DFT results

[r²SCAN] a-Si-Zr-Y-O-N (cation ratio Si:Zr:Y = 69:21:10, N/(N+O) = 0.61) (remark: a learned potential made the glass): static k value = 12.1
[r²SCAN] amorphous Si73B27 oxynitride with 42% N (remark: a learned potential made the glass): static k value = 5.22
[r²SCAN] a-Si-Ba-Al-O-N (cation ratio Si:Ba:Al = 56:31:13, N/(N+O) = 0.14) (remark: a learned potential made the glass): static k value = 10.0
[r²SCAN] a-Si-Al-O-N (cation ratio Si:Al = 90:10, N/(N+O) = 0.33) (remark: a learned potential made the glass): static k value = 5.79
[r²SCAN] amorphous Si90Al10 oxynitride with 90% N (remark: a learned potential made the glass): static k value = 8.64
[r²SCAN] a-As–Se (7 at.% As and 93 at.% Se) (remark: a learned potential made the glass): static k value = 8.38
[r²SCAN] amorphous silicon aluminum boron oxide (Al/(Si+Al+B) = 0.13, B/(Si+Al+B) = 0.06) (remark: a learned potential made the glass): static k value = 4.01
[r²SCAN] a-AlZrBaSiOx (Al:Zr:Ba:Si = 70:12:11:7) (remark: a learned potential made the glass): static k value = 9.88
[r²SCAN] amorphous B70Na30 oxide (remark: a learned potential made the glass): static k value = 5.38
[r²SCAN] a-AlSiZrOx (Al:Si:Zr = 50:35:15) (remark: a learned potential made the glass): static k value = 7.77
[r²SCAN] a-AlCaOx (Al:Ca = 66:34) (remark: a learned potential made the glass): static k value = 9.16
[r²SCAN] amorphous Ta58Al31Ti11 oxide (remark: a learned potential made the glass): static k value = 14.7
[r²SCAN] amorphous tantalum zinc oxide (Zn/(Ta+Zn) = 0.07) (remark: a learned potential made the glass): static k value = 20.2
[r²SCAN] a-ZnHfTeOx (Zn:Hf:Te = 28:14:58) (remark: a learned potential made the glass): static k value = 16.2
[r²SCAN] a-SnAlZrInOx (Sn:Al:Zr:In = 40:24:23:13) (remark: a learned potential made the glass): static k value = 14.9
[r²SCAN] amorphous Si48Al32B20 oxide (remark: a learned potential made the glass): static k value = 4.48
[r²SCAN] a-AlZrHfOx (Al:Zr:Hf = 61:31:8) (remark: a learned potential made the glass): static k value = 13.7
[r²SCAN] amorphous tantalum zirconium hafnium oxide (Zr/(Ta+Zr+Hf) = 0.12, Hf/(Ta+Zr+Hf) = 0.1) (remark: a learned potential made the glass): static k value = 19.1
[r²SCAN] a-LaGaNbOx (La:Ga:Nb = 43:37:20) (remark: a learned potential made the glass): static k value = 18.8
[r²SCAN] amorphous Al58Zr31La11 oxide (remark: a learned potential made the glass): static k value = 15.4
[r²SCAN] amorphous zirconium aluminum scandium oxide (Al/(Zr+Al+Sc) = 0.13, Sc/(Zr+Al+Sc) = 0.06) (remark: a learned potential made the glass): static k value = 21.0
[r²SCAN] a-LaHfLuZrOx (La:Hf:Lu:Zr = 50:24:13:13) (remark: a learned potential made the glass): static k value = 21.2
[r²SCAN] amorphous Ge17Si14Se57Te12 (remark: a learned potential made the glass): static k value = 8.76
[r²SCAN] amorphous B43Si30H27 at 2.060 g/cm³ (remark: a learned potential made the glass): static k value = 14.1
[r²SCAN] a-SnGaZnOx (Sn:Ga:Zn = 57:32:11) (remark: a learned potential made the glass): static k value = 14.0
[r²SCAN] amorphous Zr88Hf12 oxynitride with 16% N (remark: a learned potential made the glass): static k value = 26.0
[r²SCAN] amorphous Si oxynitride with 45% N (remark: a learned potential made the glass): static k value = 5.60
[r²SCAN] a-Ge–Sb–Se (40 at.% Ge, 11 at.% Sb and 49 at.% Se) (remark: a learned potential made the glass): static k value = 20.6
[r²SCAN] amorphous Al42Te58 oxide (remark: a learned potential made the glass): static k value = 12.5
[r²SCAN] a-Si-Zr-O-N (cation ratio Si:Zr = 75:25, N/(N+O) = 0.14) (remark: a learned potential made the glass): static k value = 7.09
[r²SCAN] a-GaGeZnOx (Ga:Ge:Zn = 43:30:27) (remark: a learned potential made the glass): static k value = 11.2
[r²SCAN] a-In-Zn-Ga-O (cation ratio In:Zn:Ga = 50:35:15) (remark: a learned potential made the glass): static k value = 14.4